Compound	Space group	Case	Method	Remark	Surface energy γ [J m⁻²]
(10-10) Ti5Zr surface	P-62m, No. 189	8.9 Å thick	BEEF-vdW	doubtful: it includes the strain energy of another functional's geometry	2.06
Mn3Ni	P63/mmc	(10-10) surface, 12.8 Å film	r2SCAN meta-GGA	-	2.97
(100) Ir2SrSi2 surface	I4/mmm, No. 139	8.2 Å thick	DFT (PBEsol)	-	1.78
(010) SnGe4Te5 surface	Cm, No. 8	4.2 Å thick	rVV10	doubtful: it includes the strain energy of another functional's geometry	0.31
(001) Ni2Co surface	I41/amd, No. 141	10.3 Å thick	MEAM (force field)	-	1.99
(001) PtScGe surface	Pnma, No. 62	14.8 Å thick	DFT-LDA	doubtful: it includes the strain energy of another functional's geometry	1.93
(010) Mo3NbTi2 surface	Amm2, No. 38	6.5 Å thick	HISS	doubtful: it includes the strain energy of another functional's geometry	2.89
(10-10) In5Sr surface	P6/mmm, No. 191	9.0 Å thick	r²SCAN+rVV10	-	0.73
(0001) Co2Fe7 surface	P-3m1, No. 164	21.8 Å thick	DFT-LDA	doubtful: it includes the strain energy of another functional's geometry	3.37
(110) Zn4Au5Hf surface	P4/mmm, No. 123	4.4 Å thick	SevenNet-l3i5 (machine-learned potential)	-	0.79
(010) GaScY2N4 surface	C2/m, No. 12	6.5 Å thick	r2SCAN meta-GGA	-	1.83
NiAs-type BaO	P63/mmc	(11-20) surface, 3.7 Å film	HSE06 hybrid DFT	-	0.31